DFT results

The reaction Si-H* + Mo(MeCp)(CO)2(NO) → Si-Mo(CO)2(NO)* + MeCpH (Mo(MeCp)(CO)2(NO) = dicarbonyl(methylcyclopentadienyl)(nitrosyl)molybdenum) on Si(100)-2×1:H, with a single H on every dimer atom (1.18 nm² cell, gas at 10 Pa) was studied in transition-state theory on HSE06-D3(BJ)//r2SCAN+rVV10 (remark: r2SCAN+rVV10 missed its lab check on sticking probabilities; with estimated vibrations), where its log10 of the rate constant of the reaction from the adsorbed state in s⁻¹ (250 °C) equals -7.1. Within r2SCAN, Al3Sc (scandium trialuminide) [Pm-3m, #221] (L12 structure, in shear on (111) along [11-2], other stresses relaxed) (remark: not checked against measurements) is found to have an engineering shear strain at the peak stress of 21 %. hydrolysis of the Nb–O bond in the Nb2O5 cluster model NbO(OH)2-ONbO(OH)2 by H2O in aqueous solution (3 further explicit waters, in pure water, hydrolysis) was studied in r2SCAN-D4/SMD//B3LYP-D4 (remark: this method missed its lab check; the change with temperature is unreliable; the metal has fewer neighbors than in many solids, so may react far more easily than its film; the metal may hold too few waters; ωB97M-V's barriers on metals are below measured ones; forms with a further bridge, which can be much lower, were left out), where its log10 of the Eyring rate per bond in s⁻¹ (80 °C, in pure water) equals 6.0 and its log10 of the Eyring rate per bond in s⁻¹ (160 °C, in pure water) equals 6.8. Within transition-state theory on r2SCAN+rVV10 with PBEsol's prefactor, a single Mo adatom on Ru(0001) with Ag in a quarter of its top layer (remark: not checked against measurements; the program warned about an electronic state; the slab's magnetism may be an artefact; the added element's arrangement is assumed) is found to have a rate per path of hopping in the easiest direction (25 °C) of 3.5e-24 s⁻¹, a rate per path of hopping in the easiest direction (100 °C) of 5.9e-17 s⁻¹, a rate per path of hopping in the easiest direction (250 °C) of 1e-08 s⁻¹ and a rate per path of hopping in the easiest direction (400 °C) of 0.00038 s⁻¹. an adlayer of SiH on Si-terminated MnP-type RhSi(011) (axes b < a < c) (1.58 nm² cell) was studied in optB88-vdW//rev-vdW-DF2 (remark: not checked against measurements), where its mean formation energy per adsorbate (0.6 per nm², against SiH4(g) and H2(g)) equals -0.51 eV, its mean formation energy per adsorbate (2.5 per nm², against SiH4(g) and H2(g)) equals -0.67 eV, its mean formation energy per adsorbate (5.1 per nm², against SiH4(g) and H2(g)) equals -0.64 eV, its mean formation energy per adsorbate (7.6 per nm², against SiH4(g) and H2(g)) equals -0.60 eV, its mean formation energy per adsorbate (10.1 per nm², against SiH4(g) and H2(g)) equals -0.46 eV and its mean formation energy per adsorbate (12.6 per nm², against SiH4(g) and H2(g)) equals -0.29 eV. An yttrium atom occupying a silicon lattice site (YSi) in α-quartz silica (charge +1, spin 1, about C1 symmetry, nucleus: Si with 4 O at 1.59 to 1.67 Å, 3.94 Å from the atom with the most spin) was studied in r2SCAN on HSE06 geometries (remark: a lower, rearranged state exists; the isotropic part lacks core polarization), where its isotropic ²⁹Si hyperfine coupling a equals 18.5 MHz and its axial ²⁹Si hyperfine coupling b (A∥ = a + 2b) equals -0.50 MHz. An arsenic atom occupying a boron lattice site (AsB) in c-boron nitride (charge +2) was studied in r2SCAN + T-matrix (remark: not checked against measurements; the defect's scattering is probably a little low; a weak resonance can come from the cell's size), where its resonant phonon-scattering frequency equals 7.9 THz. The Cd solute atom at the (111) surface of Ni (nickel) [Fm-3m, #225] (unreconstructed, with the B step (close-packed, with a triangular microfacet), on the vicinal (332) surface with terraces 11.3 Å wide, one Cd per 7.3 Å of step, with Cd as an adatom on the terrace, in an hcp hollow) was studied in RPBE on rescaled PBEsol geometries, where its magnetic moment of Cd equals 0.0 μB. Within ωB97M-V//ωB97X-D3(BJ), the CH2⁻ + I dissociation channel of isolated CH2I⁻ (remark: not checked against measurements) is found to have a dissociation energy at 0 K of 3.21 eV. Within PBEsol + Landauer transport, interstitial C at the asymmetric 35.4° grain boundary (1 -4 1)/(-11 -4 5) (Σ27) in bcc Mo (site ranked 57 of 67 from the most stable by a learned potential, 0.79 solute atoms per nm²) (remark: the same calculation in r2SCAN missed its lab check on pure metals' clean boundaries) is found to have a specific resistance added to the clean boundary's of 0.033 fΩ m², a specific resistance of 0.941 fΩ m², a mean electron reflection probability (incident from the (1 -4 1) grain) of 54.6 %, a mean electron reflection probability (incident from the (-11 -4 5) grain) of 53.9 % and a Landauer conductance per area of 0.5763 ×10¹⁵ S/m². Within HSE06, a gallium–nitrogen divacancy (VGa–VN) in GaN (gallium nitride) (charge +1, spin 1/2, about C1 symmetry, nucleus: N with 3 Ga at 1.85 to 1.87 Å, 3.45 Å from the atom with the most spin, mean of 2 alike) is found to have a net p spin on the atom (in its PAW sphere) of 0.021 electrons. Within r2SCAN, an O atom (bonded to 2 In and 2 Zn at 1.99 to 2.26 Å) in amorphous In-Zn oxide (In:Zn = 1:3) (defect-free, quenched sample 3) (remark: such values missed their lab check; a learned potential made the glass) is found to have a quadrupole coupling C_Q of ¹⁷O of 3.06 MHz and a field-gradient asymmetry η of 0.76. Within RPBE, a single Co adatom on Co(0001) under 3% biaxial compressive strain is found to have a distance to the nearest Co atom (at its lowest site) of 2.28 Å, a height above the clean surface's outermost atom (at its lowest site) of 1.78 Å, a Bader charge (at its lowest site) of 0.10 e, a magnitude of its Hirshfeld spin moment (at its lowest site) of 2.16 μB and an energy in the hcp hollow less that in the fcc hollow of -0.083 eV. Within PBEsol ΔSCF on r2SCAN+rVV10 geometries, an F atom (in F3S; bonded to S; one of 3 alike) of reacted SF6 (split into F3S (on Co) and 3 × F (on Si)) on bare CoSi2(111), ending in a Si-Co-Si trilayer (coverage 0.91 per nm²) (remark: not checked against measurements; other products may be lower) is found to have a core-level F 1s binding-energy shift (relative to F bonded to S in gaseous SF6, after adding the adsorbate-free surface's work function) of -3.23 eV. The reaction Ta(NMe2)5 → C10H29N5Ta* + H* (by C-H scission; Ta(NMe2)5 = pentakis(dimethylamido)tantalum) at a full inhibitor layer of acetic acid (bound by AcOH → C2H3O2* + ½ H2; 6.7 per nm²), less one molecule per cell, on clean Cu(111) surface (1.48 nm² cell, gas at 10 Pa) was studied in transition-state theory on optB88-vdW//r2SCAN+rVV10 (remark: not checked against measurements; assumes that the H is carried off; the inhibitors move aside, over an unknown barrier; with estimated vibrations), where its log10 of the net rate per site in s⁻¹, ignoring competing reactions (150 °C) equals -11.2, its log10 of the net rate per site in s⁻¹, ignoring competing reactions (250 °C) equals -9.4 and its log10 of the net rate per site in s⁻¹, ignoring competing reactions (350 °C) equals -8.2. Within r2SCAN on HSE06 geometries, nitrogen at an interstitial site paired with oxygen at an interstitial site (N_i–O_i) in 4H-silicon carbide (4H polytype, charge 0, spin 1/2, about Cs symmetry, nucleus: Si with 4 C at 1.84 to 1.89 Å, 2.67 Å from the atom with the most spin, mean of 2 alike) (remark: this charge is never the stable one) is found to have a net spin on the atom (in its Voronoi cell) of 0.067 electrons.